Computed values

formula  symmetry  theory  average on-site harmonic force constant for lead [N/m]  average on-site harmonic force constant for carbon [N/m]  average on-site harmonic force constant for nitrogen [N/m]  average on-site harmonic force constant for sulfur [N/m]
lead thiocyanate (Pb(SCN)2)  C2/c  r2SCAN+rVV10  56  735  563  225